First-principles data

RPBE ΔSCF on r²SCAN+rVV10 geometries predicts that a surface Ru atom (bonded to 9 Ru, and to P of the adsorbate; 0.1 Å above the adsorbate-free surface's top heavy atom; one of 3 alike) beside reacted PCl3 (split into P (on Ru) and 3 × Cl (on Ru)) on pristine Ru(0001) (coverage 0.99 per nm²) (remark: its lab check passed, but had no case like this; other products may be lower) has a Ru 3d5/2 core-level binding energy relative to E$_F$ (calibrated against one experimental peak) of 279.72 eV and a Ru 3d5/2 relative binding energy (substrate line set to zero) of -0.28 eV.